Calculated properties

We ran ωB97X-D3(BJ) on the Si(OCH3)3(CH2CH2CH3)···Si(O)(OSiH3)3 reactant complex on the gas-phase pathway to Si(OCH2)(OCH3)2(CH2CH2CH3) + Si(OH)(OSiH3)3 (doublet; second reactant: a molecular model of a non-bridging oxygen, which is an Si-O radical; surface modeled: silica) and found that its relative entropy at 298 K and 1 bar (vs. separated reactants) is -237.5 J/(mol K), its Hirshfeld partial charge summed over the first reactant's atoms is 0.13 e and its total spin population on the atoms of the first reactant is 0.06.
We ran HSE06 on intralayer interstitial C in free-standing monolayer SnS2 (1T phase) (remark: the same atoms are lower as another defect; a charge is only barely stable; such values missed their lab check) and found that its (2-/-) thermodynamic transition level above the valence band edge is 2.92 eV, its (2-/-) thermodynamic transition level below the conduction band edge is -0.40 eV and its Fermi-level position of the -1/-2 charge-state transition, with the vacuum level as zero is -4.52 eV.
We ran r²SCAN+rVV10 on a freestanding anatase (I41/amd) TiO2 (100) slab with 8 cation layers (2×1 cell, with 2 H2O taken up on each face per 72 Å² cell) (remark: not checked against measurements) and found that its surface excess stress parallel to the cell edge of length 7.55 Å (positive values indicate tension) is 1.82 N/m, its tension-positive surface stress at right angles to the cell's 7.55 Å side is 1.23 N/m and its absolute in-plane shear surface stress parallel to the 7.55 Å cell edge is 0.00 N/m.
When H2S/Pd(111), clean surface (coverage 0.95 per nm², intact) is calculated with RPBE (remark: the same calculation in r2SCAN+rVV10 missed its lab check), the adsorption energy (negative if bound) is -0.40 eV.
We ran HSE06 on interstitial N in diamond-cubic Ge (Fd-3m) (with the pure elements as reservoirs) (remark: an unsure finite-size correction; a lower state may be missing; not checked against measurements) and found that its energy of defect formation with the Fermi level at the gap centre is 2.98 eV, its most stable charge state with the Fermi level at midgap is -1 e and its formation energy at the VBM for charge state -1 is 3.36 eV.
We ran r2SCAN on an O atom (bonded to 1 In and 2 Ga; to 1 In and 3 Ga without the defect; 3.02 Å from the defect) at interstitial H (charge +1; as a hydroxyl; nearest metals Ga at 2.4 Å, Ga at 2.4 Å, Ga at 2.7 Å, Ga at 2.8 Å and Ga at 3.0 Å) in amorphous indium-gallium oxide (1:2 In:Ga) (remark: not checked against measurements; a learned potential made the glass; includes a lasting rearrangement of the glass; without the cell's charged background, about 0.2 eV higher per unit of positive charge; with the core hole its sign may differ) and found that its initial-state O 1s binding energy relative to the average for oxygen in the defect-free film is 0.11 eV and its initial-state O 1s core-level shift (CLS) from the same atom's binding energy in the pristine structure is -0.08 eV.
We ran RPBE-D3//r²SCAN+rVV10 on SiF2 adsorbed on OH-terminated amorphous SiO2 (4.1 OH nm⁻²) (coverage 0.69 per nm², intact) (remark: the same calculation in r2SCAN+rVV10 missed its lab check; one small patch, and a learned potential made the glass; the surface is metastable, as it has a lower form; at best metastable, as a reacted form is lower in r2SCAN+rVV10) and found that its adsorption energy (negative if bound) is -0.56 eV.
When a free-standing (10-10) nanofilm (thickness 1.78 nm) of hexagonal tantalum mononitride (P-6m2, No. 187) (14 atomic layers, unlike faces with the top one Ta-terminated) is calculated with RPBE on rescaled r²SCAN geometries, the Fermi-level DOS per atom is 0.285 states/(eV atom).